Simulation summary

Within r2SCAN-L, Pd$_{3}$PtP$_{2}$Te$_{6}$ (P-3m1, trigonal) (remark: doubtful: it includes the strain energy of another functional's geometry) is found to have a ΔE$_{mix}$ vs. P-3m1 Pd$_{2}$PTe$_{3}$ and P-3m1 Pt$_{2}$PTe$_{3}$ of 6.014 meV atom⁻¹.